crystal	case	theory	remark	result
α-cristobalite SiO2(101) with a single-silanol density of 4.9 nm⁻²	reaction O-H* + Si(OEt)4 + H2O → O-Si(OEt)3* + EtOH + H2O (first ligand exchange), A_cell = 1.63 nm²	transition-state theory on HSE06-D3(BJ)//r2SCAN+rVV10 with a ωB97M-V cluster correction	r2SCAN+rVV10 missed its lab check on barriers; a higher saddle may lie on the way	log10 of the first-order rate constant in s⁻¹ for barrier crossing from the adsorbed state at 100 °C -5.4; log10 of the first-order rate constant in s⁻¹ for barrier crossing from the adsorbed state at 200 °C -1.8; log10 of the first-order rate constant in s⁻¹ for barrier crossing from the adsorbed state at 300 °C 0.5; log10 of the first-order rate constant in s⁻¹ for barrier crossing from the adsorbed state at 400 °C 2.1
OH/H-terminated Si(100)-(2×1) (one of each per dimer, all OH on the same side of the dimer row)	reaction O-H* + O-SiH(NMe2)2* → (O)2SiH(NMe2)* + HNMe2 (later ligand exchange; following O-H* + SiH(NMe2)3 → O-SiH(NMe2)2* + HNMe2; the grafted Si is bonded to one O of the surface), A_cell = 1.18 nm²	transition-state theory on HSE06-D3(BJ)//r2SCAN+rVV10	r2SCAN+rVV10 missed its lab check on barriers; may be largely strain	base-10 logarithm of the rate constant in s⁻¹ for crossing the activation barrier at 100 °C -0.9; base-10 logarithm of the rate constant in s⁻¹ for crossing the activation barrier at 200 °C 2.0; base-10 logarithm of the rate constant in s⁻¹ for crossing the activation barrier at 300 °C 4.0; base-10 logarithm of the rate constant in s⁻¹ for crossing the activation barrier at 400 °C 5.3
otherwise clean AlN(10-10)	reaction OH* + H* → O* + H2(g) (elimination from an adsorbed fragment; the group's H leaves with the other site's H, and its O atom bonds to that site) at two bonded surface atoms (Al-OH and N-H), A_cell = 1.23 nm²	transition-state theory on r2SCAN+rVV10	not checked against measurements; its electronic state is in doubt	base-10 logarithm of the rate constant in s⁻¹ for crossing the activation barrier at 1100 °C -4.1; base-10 logarithm of the rate constant in s⁻¹ for crossing the activation barrier at 1350 °C -1.5; base-10 logarithm of the rate constant in s⁻¹ for crossing the activation barrier at 1600 °C 0.4
clean (001) surface of germanium with 2×1 periodicity	reaction AsH2C(CH3)3(g) → AsHC(CH3)3* + H* (dissociative adsorption; AsHC(CH3)3 goes to the Ge atom and H to the Sn atom) at the two atoms of one dimer (bare Ge and bare Sn), in-plane supercell area 2.56 nm²	transition-state theory on RPBE//r2SCAN+rVV10	r2SCAN+rVV10 missed its lab check on barriers	log₁₀ of the first-order rate constant for reaction from the adsorbed state, in s⁻¹, at 300 °C 5.5; log₁₀ of the first-order rate constant for reaction from the adsorbed state, in s⁻¹, at 400 °C 6.6; log₁₀ of the first-order rate constant for reaction from the adsorbed state, in s⁻¹, at 500 °C 7.4
β-Si3N4(0001) with 6.0 NH2 and 6.0 NH per nm²	reaction B-N-H* + SiH2Cl2 → B-N-SiH2Cl* + HCl (next cycle's ligand exchange; following N-H* + BCl3 → N-BCl2* + HCl and then N-BCl2* + NH3 → N-BCl(NH2)* + HCl and then N-BCl(NH2)* + NH3 → N-B(NH2)2* + HCl; the grafted B is bonded to one NH of the surface), 1.50 nm² cell	transition-state theory on r2SCAN+rVV10	this method missed its lab check on barriers; the products lie above the transition state	log10 of the first-order rate constant in s⁻¹ for barrier crossing from the adsorbed state at 300 °C 8.6; log10 of the first-order rate constant in s⁻¹ for barrier crossing from the adsorbed state at 400 °C 9.2
H-terminated Ge(110) (one H per surface Ge atom)	etch step (*Ge)(*GeH)GeF2 + HF(g) + HF(g) → (*GeH)GeF3 + *GeH + HF(g) (HF breaking the Ge-Ge back bond, with a second HF as the proton's relay; once the site has reacted with 1 HF), A_cell = 1.36 nm²	transition-state theory on HSE06-D3(BJ)//r2SCAN+rVV10	r2SCAN+rVV10 missed its lab check on barriers; a higher saddle may lie on the way; the relay never takes the proton	base-10 logarithm of the first-order rate constant in s⁻¹ for reaction of the adsorbed reactant at 25 °C -16.8; base-10 logarithm of the first-order rate constant in s⁻¹ for reaction of the adsorbed reactant at 250 °C -4.2; base-10 logarithm of the first-order rate constant in s⁻¹ for reaction of the adsorbed reactant at 600 °C 2.5
Si0.5Ge0.5(001)-(2×1) at the Si in-plane lattice parameter (ε = −2.0%), otherwise clean	reaction Si2H5* → SiH2* + SiH3* (decomposition of an adsorbed fragment; the group's SiH3 moves to a surface Si atom that is two bonds from its site, and its Si atom bonds to a surface Ge atom that is two bonds from its site) at the two atoms of one dimer (Si-Si2H5 and Si-H), in-plane supercell area 2.36 nm²	transition-state theory on r2SCAN+rVV10	this method missed its lab check on barriers; a lower path may exist; one random arrangement of the alloy; the reference surface isn't in its lowest form	log10 of the rate coefficient in s⁻¹ for crossing the barrier from the path's starting point at 400 °C -0.6; log10 of the rate coefficient in s⁻¹ for crossing the barrier from the path's starting point at 600 °C 2.6; log10 of the rate coefficient in s⁻¹ for crossing the barrier from the path's starting point at 800 °C 4.6; log10 of the rate coefficient in s⁻¹ for crossing the barrier from the path's starting point at 1000 °C 6.0
hydroxylated α-Al2O3(0001), with 15.3 bridging OH per nm²	reaction O-H* + O-Al(OiPr)2* → (O)2Al(OiPr)* + iPrOH (later ligand exchange; following O-H* + Al(OiPr)3 → O-Al(OiPr)2* + iPrOH; the grafted Al is bonded to one O and two OH of the surface), 1.37 nm² cell	transition-state theory on r2SCAN+rVV10	this method missed its lab check on barriers; the products lie above the transition state	base-10 logarithm of the rate constant in s⁻¹ for crossing the activation barrier at 100 °C 8.8; base-10 logarithm of the rate constant in s⁻¹ for crossing the activation barrier at 200 °C 9.6; base-10 logarithm of the rate constant in s⁻¹ for crossing the activation barrier at 300 °C 10.2; base-10 logarithm of the rate constant in s⁻¹ for crossing the activation barrier at 400 °C 10.6
non-crystalline InGaZnO4 with an adsorbate-free surface	reaction SiCl4 → SiCl3* + Cl* (dissociative adsorption), A_cell = 1.16 nm²	transition-state theory on rev-vdW-DF2//r2SCAN+rVV10	r2SCAN+rVV10 missed its lab check on barriers; one patch of a glass that a learned potential made	log10 of the first-order rate constant in s⁻¹ for barrier crossing from the adsorbed state at 100 °C 8.9; log10 of the first-order rate constant in s⁻¹ for barrier crossing from the adsorbed state at 200 °C 9.6; log10 of the first-order rate constant in s⁻¹ for barrier crossing from the adsorbed state at 300 °C 10.1; log10 of the first-order rate constant in s⁻¹ for barrier crossing from the adsorbed state at 400 °C 10.4
clean GaSb(110)	reaction GaCl3(g) → GaCl2* + Cl* (dissociative adsorption; GaCl2 goes to the Sb atom and Cl to the Ga atom) at two bonded surface atoms (bare Ga and bare Sb), 1.58 nm² cell	transition-state theory on RPBE//r2SCAN+rVV10	r2SCAN+rVV10 missed its lab check on barriers	log₁₀ of the first-order rate constant for reaction from the adsorbed state, in s⁻¹, at 400 °C 8.1; log₁₀ of the first-order rate constant for reaction from the adsorbed state, in s⁻¹, at 550 °C 9.0; log₁₀ of the first-order rate constant for reaction from the adsorbed state, in s⁻¹, at 700 °C 9.6
amorphous Si2N2O with 1.7 NH2, 3.4 OH and 3.4 NH per nm²	etch step (*N)(*O)2Si(NH2) + HCl(g) → (*O)2SiCl(NH2) + *NH (HCl breaking the Si-N back bond), at the Si that starts bonded to O at 1.63, O at 1.64, N at 1.71 and N at 1.72 Å, whose 1.72 Å bond breaks, 1.18 nm² cell	transition-state theory on HSE06-D3(BJ)//r2SCAN+rVV10	r2SCAN+rVV10 missed its lab check on barriers; a proton is already shared or passed in the adsorbed state; its edge-sharing tetrahedra may be unusually reactive; one patch of a glass that a learned potential made; one site of one small amorphous model; the surface is metastable, as it has a lower form	base-10 logarithm of the first-order rate constant in s⁻¹ for reaction of the adsorbed reactant at 25 °C -10.3; base-10 logarithm of the first-order rate constant in s⁻¹ for reaction of the adsorbed reactant at 250 °C -0.3; base-10 logarithm of the first-order rate constant in s⁻¹ for reaction of the adsorbed reactant at 600 °C 5.1
β-phase Ga2O3(010) surface after hydroxylation, with areal densities of 5.8 nm⁻² for terminal OH and 5.8 nm⁻² for bridging OH	reaction O-H* + O-GaCl2* → (O)2GaCl* + HCl (later ligand exchange; following O-H* + GaCl3 → O-GaCl2* + HCl; the grafted Ga is bonded to one O and two OH of the surface), in-plane supercell area 1.37 nm²	transition-state theory on r2SCAN+rVV10	this method missed its lab check on barriers; a lower path may exist; the products lie above the transition state; the saddle may be that of another motion	log₁₀ of the first-order rate constant for barrier crossing at 100 °C, in s⁻¹ -5.3; log₁₀ of the first-order rate constant for barrier crossing at 200 °C, in s⁻¹ -1.3; log₁₀ of the first-order rate constant for barrier crossing at 300 °C, in s⁻¹ 1.3; log₁₀ of the first-order rate constant for barrier crossing at 400 °C, in s⁻¹ 3.1
fluorinated anatase TiO2(101), with 5.2 terminal F and 5.2 bridging F per nm²	etch step *TiF + *O + HF(g) + HF(g) → *TiF-F + *O-H + HF(g), where F is shared with Ti (HF splitting its H-F bond over TiF and O, with a second HF as the proton's relay), at a site with one Ti that starts bonded to O at 1.86, O at 1.93, O at 1.93, O at 1.96, O at 2.00 and F at 1.98 Å, 1.16 nm² cell	transition-state theory on rev-vdW-DF2//r2SCAN+rVV10	not checked against measurements; the products lie above the transition state	base-10 logarithm of the first-order rate constant in s⁻¹ for reaction of the adsorbed reactant at 25 °C -3.4; base-10 logarithm of the first-order rate constant in s⁻¹ for reaction of the adsorbed reactant at 250 °C 2.4; base-10 logarithm of the first-order rate constant in s⁻¹ for reaction of the adsorbed reactant at 600 °C 5.3
hydroxylated monoclinic HfO2(001), with 7.6 bridging OH per nm²	reaction O-H* + O-Mg(C5H5)* → (O)2Mg* + CpH (later ligand exchange; following O-H* + MgCp2 → O-Mg(C5H5)* + CpH; the grafted Mg is bonded to two O and one OH of the surface), 1.06 nm² cell	transition-state theory on HSE06-D3(BJ)//r2SCAN+rVV10	r2SCAN+rVV10 missed its lab check on barriers; the products lie above the transition state	base-10 logarithm of the rate constant in s⁻¹ for crossing the activation barrier at 100 °C -5.6; base-10 logarithm of the rate constant in s⁻¹ for crossing the activation barrier at 200 °C -1.7; base-10 logarithm of the rate constant in s⁻¹ for crossing the activation barrier at 300 °C 0.7; base-10 logarithm of the rate constant in s⁻¹ for crossing the activation barrier at 400 °C 2.5
GaN(0001), with three F for every four top Ga atoms	ligand transfer F* + SiHCl(CH3)2 → Cl* + SiHF(CH3)2, which hands Cl to a top Ga atom (originally bonded to 3 N and 3 F), 1.40 nm² cell	transition-state theory on RPBE//r2SCAN+rVV10	r2SCAN+rVV10 missed its lab check on barriers; a barrierless path may exist; a higher saddle may lie on the way; the polar slab has an unscreened field	log10 of the first-order rate constant in s⁻¹ for reaction of the adsorbed reactant at 150 °C 1.2; log10 of the first-order rate constant in s⁻¹ for reaction of the adsorbed reactant at 250 °C 3.3; log10 of the first-order rate constant in s⁻¹ for reaction of the adsorbed reactant at 350 °C 4.7
GaAs(110) with one OH on each top Ga and one H on each top As	etch step *Ga + *OH + HF(g) + NH3(g) → *Ga-F + H2O(g) + NH3(g) (HF turning OH into H2O, with NH3 as the proton's relay), 1.35 nm² slab cell	transition-state theory on ωB97M-V//r2SCAN+rVV10	not checked against measurements; a lower path may exist; the products lie above the transition state; the surface is metastable, as it has a lower form	log10 of the first-order rate constant in s⁻¹ for reaction of the adsorbed reactant at 25 °C 8.2; log10 of the first-order rate constant in s⁻¹ for reaction of the adsorbed reactant at 250 °C 9.8; log10 of the first-order rate constant in s⁻¹ for reaction of the adsorbed reactant at 600 °C 10.6
Pt(111) clean surface	reaction C5H5* → C5H4* + H* (ligand's decomposition on a metal; following CpH → C5H5* + H), in-plane supercell area 1.07 nm²	transition-state theory on RPBE//r2SCAN+rVV10	its electronic state is in doubt	log₁₀ of the first-order rate constant for barrier crossing at 100 °C, in s⁻¹ -2.3; log₁₀ of the first-order rate constant for barrier crossing at 200 °C, in s⁻¹ 1.2; log₁₀ of the first-order rate constant for barrier crossing at 300 °C, in s⁻¹ 3.5; log₁₀ of the first-order rate constant for barrier crossing at 400 °C, in s⁻¹ 5.1
GaSb(110) clean surface	reaction Te (adatom) + Sb (top layer) → Te (top layer) + Sb (adatom) (an adatom's exchange into the top layer), in-plane supercell area 1.58 nm²	transition-state theory on RPBE//r2SCAN+rVV10	not checked against measurements	log₁₀ of the first-order rate constant for barrier crossing at 400 °C, in s⁻¹ 7.4; log₁₀ of the first-order rate constant for barrier crossing at 550 °C, in s⁻¹ 8.4; log₁₀ of the first-order rate constant for barrier crossing at 700 °C, in s⁻¹ 9.1
bare Au(111)	reaction SiH2Cl2 → SiH2Cl* + Cl* (dissociative adsorption), 1.16 nm² cell	transition-state theory on r2SCAN+rVV10	this method missed its lab check on barriers; a lower path may exist	log₁₀ of the first-order rate constant for reaction from the adsorbed state, in s⁻¹, at 300 °C 2.7; log₁₀ of the first-order rate constant for reaction from the adsorbed state, in s⁻¹, at 400 °C 4.1
bare wurtzite ZnO(10-10)	reaction SiH2(NEt2)2 → SiH2(NEt2)* + NEt2* (dissociative adsorption), 1.34 nm² cell	transition-state theory on r2SCAN+rVV10	this method missed its lab check on barriers; a higher saddle may lie on the way; crowded by its periodic images; the saddle may be that of another motion	log₁₀ of the first-order rate constant for reaction from the adsorbed state, in s⁻¹, at 100 °C -1.0; log₁₀ of the first-order rate constant for reaction from the adsorbed state, in s⁻¹, at 200 °C 2.0; log₁₀ of the first-order rate constant for reaction from the adsorbed state, in s⁻¹, at 300 °C 4.0; log₁₀ of the first-order rate constant for reaction from the adsorbed state, in s⁻¹, at 400 °C 5.3
InAs(110) clean surface	reaction Te(C2H5)2(g) → TeC2H5* + C2H5* (dissociative adsorption; TeC2H5 goes to the In atom and C2H5 to the As atom) at two bonded surface atoms (bare In and bare As), in-plane supercell area 1.57 nm²	transition-state theory on rev-vdW-DF2//r2SCAN+rVV10	r2SCAN+rVV10 missed its lab check on barriers	log₁₀ of the first-order rate constant for reaction from the adsorbed state, in s⁻¹, at 400 °C 1.3; log₁₀ of the first-order rate constant for reaction from the adsorbed state, in s⁻¹, at 550 °C 3.6; log₁₀ of the first-order rate constant for reaction from the adsorbed state, in s⁻¹, at 700 °C 5.2